Simulation summary

We ran AMSET (r²SCAN's bands fitted to HSE06's, without spin-orbit coupling) on AgCd2AlTe4 (I-42m) (temperature: 300, bands: hse06, carriers: electrons, doping: 19) and found that its n-type Seebeck coefficient S (10¹⁹ cm⁻³, 300 K, AMSET) is -92 μV K⁻¹, its peak n-type thermoelectric power factor S²σ at 300 K from AMSET is 6.9 μW/(cm K²), its maximum n-type power factor along the best axis at 300 K (AMSET) is 6.9 μW/(cm K²), its AMSET n-type PF_best/PF_worst at 300 K and the optimal doping for the best axis is 1.0 and its zT_max (n-type, 300 K, assumed κ_lat) is 0.17.
When Cd4TeSe3 (I-42m) (temperature: 300, bands: hse06, carriers: electrons, doping: 19) is calculated with AMSET without the carriers' screening of phonons (r²SCAN's bands fitted to HSE06's, with spin-orbit coupling), the n-type Seebeck coefficient S (10¹⁹ cm⁻³, 300 K, AMSET) is -78 μV K⁻¹, the peak n-type thermoelectric power factor S²σ at 300 K from AMSET is 2.8 μW/(cm K²), the maximum n-type power factor along the best axis at 300 K (AMSET) is 2.8 μW/(cm K²), the AMSET n-type PF_best/PF_worst at 300 K and the optimal doping for the best axis is 1.0 and the zT_max (n-type, 300 K, assumed κ_lat) is 0.08.
We ran AMSET without the carriers' screening of phonons (r²SCAN's bands fitted to HSE06's, with spin-orbit coupling) on ottemannite ditin trisulfide (Pnma) (temperature: 300, bands: hse06, carriers: electrons, doping: 19) and found that its n-type Seebeck coefficient S (10¹⁹ cm⁻³, 300 K, AMSET) is -376 μV K⁻¹, its peak n-type thermoelectric power factor S²σ at 300 K from AMSET is 15.2 μW/(cm K²), its maximum n-type power factor along the best axis at 300 K (AMSET) is 21.9 μW/(cm K²), its AMSET n-type PF_best/PF_worst at 300 K and the optimal doping for the best axis is 3.2 and its zT_max (n-type, 300 K, assumed κ_lat) is 0.36.
When Cd3BeTe4 (I-42m) (temperature: 300, bands: hse06, carriers: electrons, doping: 19) is calculated with AMSET (r²SCAN's bands fitted to HSE06's, with spin-orbit coupling), the n-type Seebeck coefficient S (10¹⁹ cm⁻³, 300 K, AMSET) is -95 μV K⁻¹, the peak n-type thermoelectric power factor S²σ at 300 K from AMSET is 6.8 μW/(cm K²), the maximum n-type power factor along the best axis at 300 K (AMSET) is 7.0 μW/(cm K²), the AMSET n-type PF_best/PF_worst at 300 K and the optimal doping for the best axis is 1.1 and the zT_max (n-type, 300 K, assumed κ_lat) is 0.17.
We ran AMSET without the carriers' screening of phonons (r²SCAN's bands fitted to HSE06's, with spin-orbit coupling) on Cd2SeS (I-42d) (temperature: 300, bands: hse06, carriers: electrons, doping: 19) and found that its n-type Seebeck coefficient S (10¹⁹ cm⁻³, 300 K, AMSET) is -93 μV K⁻¹, its peak n-type thermoelectric power factor S²σ at 300 K from AMSET is 2.4 μW/(cm K²), its maximum n-type power factor along the best axis at 300 K (AMSET) is 2.4 μW/(cm K²), its AMSET n-type PF_best/PF_worst at 300 K and the optimal doping for the best axis is 1.0 and its zT_max (n-type, 300 K, assumed κ_lat) is 0.07.